Sc5Pt4Al (P4/mmm, #123); r²SCAN; plasma energy 5.52 eV; vF,rms 6.10 ×10⁵ m/s; ρ·λ 10.7 ×10⁻¹⁶ Ω m²; ωp,min 4.42 eV; maximum plasma frequency 5.99 eV; resistivity × MFP along the best axis 9.54 ×10⁻¹⁶ Ω m²
CaInBi2 (P4/mmm, #123); r²SCAN+rVV10; plasma energy 6.64 eV; vF,rms 11.1 ×10⁵ m/s; ρ·λ 13.1 ×10⁻¹⁶ Ω m²; ωp,min 5.05 eV; maximum plasma frequency 7.31 eV; resistivity × MFP along the best axis 11.4 ×10⁻¹⁶ Ω m²
CaNpP2 (R-3m, #166); r²SCAN; plasma energy 2.20 eV; vF,rms 3.98 ×10⁵ m/s; ρ·λ 40.6 ×10⁻¹⁶ Ω m²; ωp,min 0.17 eV; maximum plasma frequency 2.70 eV; resistivity × MFP along the best axis 27.1 ×10⁻¹⁶ Ω m²
YSc2MgC (P4/mmm, #123); r²SCAN; plasma energy 2.37 eV; vF,rms 2.67 ×10⁵ m/s; ρ·λ 24.6 ×10⁻¹⁶ Ω m²; ωp,min 1.53 eV; maximum plasma frequency 2.70 eV; resistivity × MFP along the best axis 19.2 ×10⁻¹⁶ Ω m²
Sc2AuGa (P4/mmm); r²SCAN; plasma energy 4.24 eV; vF,rms 5.08 ×10⁵ m/s; ρ·λ 14.5 ×10⁻¹⁶ Ω m²; ωp,min 4.13 eV; maximum plasma frequency 4.43 eV; resistivity × MFP along the best axis 12.6 ×10⁻¹⁶ Ω m²
SrMg4In4 (P42/nmc); r²SCAN; plasma energy 3.43 eV; vF,rms 5.98 ×10⁵ m/s; ρ·λ 26.6 ×10⁻¹⁶ Ω m²; ωp,min 1.68 eV; maximum plasma frequency 4.03 eV; resistivity × MFP along the best axis 19.8 ×10⁻¹⁶ Ω m²
Mg2PtIrO8 (Cmmm); r²SCAN; plasma energy 1.11 eV; vF,rms 1.16 ×10⁵ m/s; ρ·λ 50.5 ×10⁻¹⁶ Ω m²; ωp,min 0.85 eV; maximum plasma frequency 1.45 eV; resistivity × MFP along the best axis 30.9 ×10⁻¹⁶ Ω m²
Y2Ni2Pt5Al (P4/mbm, #127); r²SCAN; plasma energy 2.91 eV; vF,rms 3.07 ×10⁵ m/s; ρ·λ 19.7 ×10⁻¹⁶ Ω m²; ωp,min 2.75 eV; maximum plasma frequency 3.20 eV; resistivity × MFP along the best axis 17.1 ×10⁻¹⁶ Ω m²
VPdSi (Pnma, #62); r²SCAN; plasma energy 0.82 eV; vF,rms 2.11 ×10⁵ m/s; ρ·λ 171 ×10⁻¹⁶ Ω m²; ωp,min 0.72 eV; maximum plasma frequency 0.97 eV; resistivity × MFP along the best axis 139 ×10⁻¹⁶ Ω m²
NbCoAl (Amm2, #38); r²SCAN; plasma energy 1.40 eV; vF,rms 1.19 ×10⁵ m/s; ρ·λ 32.4 ×10⁻¹⁶ Ω m²; ωp,min 1.15 eV; maximum plasma frequency 1.68 eV; resistivity × MFP along the best axis 23.6 ×10⁻¹⁶ Ω m²
Cu5NiS4 (Pmmn, #59); r²SCAN; plasma energy 2.27 eV; vF,rms 2.76 ×10⁵ m/s; ρ·λ 28.5 ×10⁻¹⁶ Ω m²; ωp,min 1.87 eV; maximum plasma frequency 2.48 eV; resistivity × MFP along the best axis 24.0 ×10⁻¹⁶ Ω m²
Hf2MoIr (Fm-3m); r²SCAN; plasma energy 5.37 eV; vF,rms 4.76 ×10⁵ m/s; ρ·λ 9.97 ×10⁻¹⁶ Ω m²; spin polarization of the current -2 %
Nb4PtC2 (Cmcm, #63); r²SCAN; plasma energy 3.02 eV; vF,rms 3.37 ×10⁵ m/s; ρ·λ 20.8 ×10⁻¹⁶ Ω m²; ωp,min 2.02 eV; maximum plasma frequency 4.17 eV; resistivity × MFP along the best axis 12.1 ×10⁻¹⁶ Ω m²
La6BiSe3S2 (C2/m); r²SCAN+rVV10; plasma energy 3.37 eV; vF,rms 4.87 ×10⁵ m/s; ρ·λ 22.4 ×10⁻¹⁶ Ω m²; ωp,min 3.03 eV; maximum plasma frequency 3.66 eV; resistivity × MFP along the best axis 19.3 ×10⁻¹⁶ Ω m²
Ru2MoAl (P4/mmm); r²SCAN; plasma energy 5.71 eV; vF,rms 5.63 ×10⁵ m/s; ρ·λ 9.12 ×10⁻¹⁶ Ω m²; ωp,min 2.91 eV; maximum plasma frequency 6.69 eV; resistivity × MFP along the best axis 6.56 ×10⁻¹⁶ Ω m²
BaCaMgIn (F-43m); r²SCAN; plasma energy 3.86 eV; vF,rms 5.13 ×10⁵ m/s; ρ·λ 18.1 ×10⁻¹⁶ Ω m²